Task: estimate the RPBE//r²SCAN+rVV10 result for the reaction Y-O-H* + Hf(NMe2)4 → Y-O-Hf(NMe2)3* + HNMe2 (next cycle's ligand exchange; following O-H* + YCp3 → O-Y(C5H5)2* + CpH and then O-Y(C5H5)2* + H2O → O-Y(C5H5)(OH)* + CpH and then O-Y(C5H5)(OH)* + H2O → O-Y(OH)2* + CpH; the grafted Y is bonded to three O and one OH of the surface) on α-cristobalite SiO2(101) with 4.9 single silanols per nm² (1.63 nm² cell) (remark: not checked against measurements; a surface group had already gained or lost an atom, unlike in the equation; the reference surface relaxed to a lower form; the starting fragment isn't quite the equation's).
Answer: adsorption energy of the reactant before it reacts (negative values mean binding) 0.05 eV and energy of the adsorbed products relative to the separated reactants, before desorption -0.44 eV

Q: What does a mean-field microkinetic model on RPBE//rev-vdW-DF2 (worse than guessing on published processes) give for molybdenum thermal ALD on the Mo(321) surface by alternating MoCl5 and N2H4 pulses (doses: 10 Pa for 2 s then 100 Pa for 10 s, with 5 s purges) (remark: this model missed its lab check; every site acts as a step edge in the model; saturation is unsure, as dense layers rebuild the surface; etching; that may be false, as this functional puts deposition too far uphill; etching may be this functional's error)?
A: The net Mo GPC at 300 °C is -0.95 atoms/nm² and the net Mo GPC at 400 °C is -31000 atoms/nm².

Q: What does LAK on r²SCAN geometries give for a Zn atom (bonded to 5 O; 2.58 Å from the defect) at an O vacancy holding two H (charge 0; as two H on metals; the missing O was bonded to 4 In; nearest metals In at 2.1 Å, In at 2.2 Å, In at 2.2 Å, In at 2.3 Å and Zn at 3.5 Å) in amorphous InZnO_x (In/Zn = 1/1) (remark: such values missed their lab check; a learned potential made the glass)?
A: The ⁶⁷Zn quadrupolar coupling constant C_Q is -8.9 MHz.

Q: What does r²SCAN+rVV10//rev-vdW-DF2 give for SiH4/MoSi2(10-11) (hexagonal phase, Si termination) (remark: the same calculation in rev-vdW-DF2 missed its lab check on binding energies)?
A: The harmonic Gibbs free energy of adsorption at 10 Pa and 200 °C is 0.69 eV, the harmonic Gibbs free energy of adsorption at 10 Pa and 300 °C is 0.86 eV and the harmonic Gibbs free energy of adsorption at 10 Pa and 400 °C is 1.03 eV.

Q: What does CCSD(T)//ωB97X-D3(BJ) give for gaseous TaH2 (name: tantalum dihydride) (remark: not checked against measurements; a ground state's spin is unsure; not a one-electron transition, so may not be a spectrum's first strong band)?
A: The anion vertical detachment energy is 1.06 eV.

Task: estimate the HISS result for the N_O defect in a-In-Ga-Zn-O with a cation ratio of In:Ga:Zn = 2:3:1 (at the oxygen site bound to gallium at 1.81 and 1.87 Å and to indium at 2.25 Å before defect formation) (remark: a learned potential made the glass; not checked against measurements, and a related check on crystals missed; a single hole may be bound too weakly; one site in one model).
Answer: donor ionization energy (+1/0) 1.57 eV, (0/-1) thermodynamic transition level below the conduction band edge 1.62 eV, (+1/0) thermodynamic transition level above the valence band edge 2.00 eV and acceptor ionization energy (0/-1) 1.95 eV

Task: estimate the PBE0-D3(BJ)//ωB97X-D3(BJ) result for the gas-phase ion-pair formation e⁻ + Rh(C5Me5)(CO) → Rh(C5Me5)⁻ + CO⁺ + e⁻ (remark: not checked against measurements; a ground state's spin is unsure).
Answer: thermochemical threshold at 0 K 15.58 eV

Task: estimate the LAK on r²SCAN geometries result for an O atom (bonded to 3 In and 1 Zn; 2.99 Å from the defect) at interstitial H (charge -1; as H on metal; nearest metals Zn at 1.7 Å, In at 1.9 Å, Ga at 2.4 Å, Zn at 3.2 Å and In at 3.3 Å) in amorphous 3:1:2 indium-gallium-zinc oxide (remark: such values missed their lab check; a learned potential made the glass; usually not the lowest form at this charge).
Answer: electric quadrupole coupling constant C_Q of the O-17 nucleus -1.15 MHz